Simulation summary

When a substitutional chromium impurity at the cadmium site in wurtzite CdSe [No. 186] is calculated with r²SCAN+rVV10 with HSE06 band edges (remark: spin-orbit coupling matters here, and is left out; less sure for a partly filled d or f shell; a charge may not be stable; this method missed its lab check), the (+/2+) CTL above the VBM is 0.09 eV and the (+/2+) CTL below the CBM is 1.49 eV. In the lab, CdSe (phase not stated) shows a defect level below the conduction band of 1.25 eV (for Cr, 80 K, deep donor, Cr2+(d4) ionisation) and a defect level below the conduction band of 1.25 eV (for Cr, 80 K, deep donor, ionization of Cr2+).

When gaseous Fe(CO)3(PH3)⁺ (doublet, cation of: tricarbonyl(phosphine)iron) is calculated with ωB97M-V//ωB97X-D3(BJ) (remark: a ground state's spin is unsure), the ΔE_el(doublet → quartet) is -0.10 eV.

When gaseous Rh(EtCp) (name: (ethylcyclopentadienyl)rhodium) is calculated with PBE0-D3(BJ)//ωB97X-D3(BJ) (remark: not checked against measurements), the vertical IP is 6.44 eV, the adiabatic ionization energy is 6.24 eV, the vertical EA is 0.59 eV, the electron affinity (adiabatic) is 0.63 eV and the VDE (anion) is 0.68 eV.

When the gas-phase reaction Mo(NtBu)2(StBu)2 + NH3 → Mo(NtBu)2(NH2)(StBu) + tBuSH is calculated with PBE0-D3(BJ) (remark: not checked against measurements), the heat of reaction at 298 K (ΔH, negative if exothermic) is 56.9 kJ mol⁻¹ and the reaction entropy ΔS_r (298 K, 1 bar) is 50 J/(mol K).

When the band of the symmetric C-H stretch of CH3 bonded to Si (3 modes per cell) at the reacting site after the step O-H* + SiMe3(NMe2) → O-SiMe3* + HNMe2 on (2×1)-reconstructed Ge(100) surface with each dimer capped by one OH and one H and all OH on the same side of the row (in-plane cell area of 1.3 nm²) is calculated with rev-vdW-DF2 (remark: the product may have lower forms), the ⟨d⟩ of the stretching bonds is 1.103 Å.

When the gas-phase dissociative electron attachment e⁻ + ZnCl(NEt2) → Zn(NEt2) + Cl⁻ is calculated with B2GP-PLYP-D3(BJ)//ωB97X-D3(BJ) (remark: not checked against measurements), the thermodynamic threshold (T = 0 K) is 1.10 eV.

We ran r²SCAN on r²SCAN+rVV10 geometries on an unsupported (1̄11) nanosheet comprising 6 cationic layers of m-HfO₂ (P21/c) (bare, doped with 1 La for Hf and 1 F for O per 44 Å² cell, dopants in the outermost cation layer) (remark: the same calculation in r2SCAN+rVV10 missed its lab check) and found that its ΔE_seg referenced to the film's central layers (negative if exothermic) is -2.786 eV per La.

We ran optB88-vdW//rev-vdW-DF2 on the reaction NiCl2* + H* → NiCl* + HCl* on Si-terminated NiSi2(111) (remark: this method puts whole depositions too far uphill) and found that its energy of reaction with all species adsorbed separately is 0.62 eV.

When the band of the scissor of SiH2 bonded to Si (mixed with the scissor of SiH2 bonded to two Si; one mode per cell) at the reacting site after the step Si2H6(g) → Si2H5* + H* (at the two atoms of one dimer (bare Si and bare Si)) on clean 2×1-reconstructed Si(001) surface (in-plane cell area of 2.4 nm²) is calculated with PBEsol (remark: the product may have lower forms), the harmonic vibrational frequency is 844 cm^-1.

We ran RPBE//rev-vdW-DF2 on the reaction Ta(NH3)Br5* → Ta(NH2)Br5* + H* on N-terminated ε-TaN(10-11) and found that its activation energy (E_a) relative to the adsorbed reactant state is 0.03 eV.

We ran r²SCAN-D4/SMD//B3LYP-D4 with 12 explicit outer waters on the aqueous equilibrium C6H21N4³⁺ ⇌ C6H20N4²⁺ + H⁺ (ligand, in any protonation state: triethylenetetramine) (remark: the method's mean absolute error on like measurements is 2.0 log units) and found that its pK_a at 25 °C is 7.2.

When one molybdenum atom on an unsupported, defect-free monolayer of 1T-HfS₂ is calculated with rev-vdW-DF2 on r²SCAN+rVV10 geometries (remark: the same calculation in r2SCAN+rVV10 missed its lab check; may not be converged), the binding energy at the most stable site, relative to the free atom (positive = bound) is 4.15 eV and the penetration transition-state energy vs. free atom is -1.62 eV.

We ran RPBE//rev-vdW-DF2 on the reaction Co(acac)2(g) + 2 SiH4(g) → CoSi2(s) + 3 C2H2(g) + 4 CO(g) + 8 H2(g) (acac: acetylacetonate) (remark: this method missed its lab check, putting depositions too far uphill) and found that its E_elec(products) − E_elec(reactants) is 10.17 eV, its free energy change of the reaction at 200 °C, 1 bar of each gas is 0.70 eV, its free energy change of the reaction at 300 °C, 1 bar of each gas is -0.96 eV and its free energy change of the reaction at 400 °C, 1 bar of each gas is -2.63 eV.

When the aqueous cleavage of the Ge-H bond of Ge(SiH3)2(OH)-H (a cluster model of SiGe) by HF2⁻ (3 further explicit waters, etchant at 1 mol/L, direct path with no adduct) is calculated with LC-ωPBE-D3(BJ)/SMD//B3LYP-D4 (remark: this method missed its lab check), the Gibbs free energy of association of the separated reactants into the reactant complex at 25 °C is 22.7 kJ mol⁻¹, the Gibbs energy of activation Δ‡G from separated reactants (germanium–fluorine bond formation, germanium–hydrogen bond cleavage and hydrogen transfer, T = 25 °C) is 119.3 kJ mol⁻¹ and the ΔG(separated reactants → product complex) at 25 °C is 6.3 kJ mol⁻¹.

We ran HSE06 (relaxed in HSE06) on the N_O defect in a-Ga-Zn-O (Ga/Zn = 5/1) (at the oxygen site whose three bonds to gallium measured 1.81, 1.87 and 1.96 Å before defect formation) (remark: a learned potential made the glass; not checked against measurements, and a related check on crystals missed; one site in one model) and found that its ΔE for filling V_O with ½N₂ (q = 0 → -1, E_F = E_CBM, negative if favorable) is -0.32 eV and its ΔE for filling V_O with ½N₂ (q = +2 → -1, E_F = E_CBM, negative if favorable) is -2.06 eV.

We ran HSE06 on r²SCAN+rVV10 geometries on a CuInP2S6-type monolayer of CuInP2S6 (at +4% biaxial strain, in a form with no polar shift, on the polar form's lattice) (remark: not checked against measurements) and found that its relative energy with respect to the polar structure is 351.96 meV per 10-atom cell.